r²SCAN run on Ti2FeIn, (110) film, about 8 Å thick (on the ordered crystal's own axes), with Cd for the outermost In finished: work function = 4.29 eV
LDA run on ZrMoN2 (Pnma), (010) surface, 6.1 Å film finished: density of states within about 0.2 eV of the Fermi energy = 0.496 states/eV per atom
GGA-PBEsol run on monoclinic V2Hf2C3 (C2/m), yttrium incorporated on the hafnium sublattice (Y(Hf)), substitution level 1/10 finished: density of states within about 0.4 eV of the Fermi energy = 0.399 states/eV per atom
r2SCAN+rVV10 run on tetragonal InPd14Sb (P4/mmm), neutral palladium-site vacancy (V(Pd)) (site 4 of 5), 32 atoms per supercell, pure elements as reference (remark: doubtful: it includes the strain energy of another functional's geometry) finished: energy of formation = 1.76 eV
r²SCAN run on tetragonal SnPd7Sb2 (I4/mmm), neutral palladium self-interstitial (Pd(i)), 30 atoms per supercell, pure elements as reference finished: energy of formation = -0.24 eV
GGA-PBEsol run on tetragonal Al8Cu4U (I4/mmm), neutral interstitial boron (B(i)), 26 atoms per supercell, pure elements as reference finished: energy of formation = 1.02 eV
HSE06+BSE run on monoclinic SnSSe (C2/m), free-standing 2D crystal, number of layers: 1 finished: exciton binding energy (lowest direct state) = 0.705 eV
PET-OMat-S (machine-learned potential) run on triclinic Pt3Mg5 (P-1), neutral magnesium-site vacancy (V(Mg)) (site 3 of 3), Pt-rich limit, 32-atom supercell finished: energy of formation = 0.93 eV
WC run on tetragonal Ni3Pd3FeMn (P4mm) finished: density of states within about 0.4 eV of the Fermi energy = 0.739 states/eV per atom, DOS spin polarization near E_F = -32.91 %, maximum atom-resolved spin moment = 3.643 μB
GGA-PBEsol run on tetragonal NbFeLaBaO6 (I-4), sulfur incorporated on the oxygen sublattice (S(O)) (6-fold site), substitution level 1/24 finished: density of states within about 0.4 eV of the Fermi energy = 0.302 states/eV per atom, DOS spin polarization near E_F = -97.83 %, total magnetic moment per cell = 16 μB, maximum atom-resolved spin moment = 3.524 μB
SCAN+rVV10 run on tetragonal KRb4F5 (I4/m) (remark: doubtful: it includes the strain energy of another functional's geometry) finished: E_form = -2.93 eV per atom
HSE run on full-Heusler AlFeCo2, tin incorporated on the iron sublattice (Sn(Fe)), substitution level 1/8 finished: density of states within about 0.4 eV of the Fermi energy = 0.390 states/eV per atom, DOS spin polarization near E_F = -27.60 %, total magnetic moment per cell = 38.17 μB, maximum atom-resolved spin moment = 3.199 μB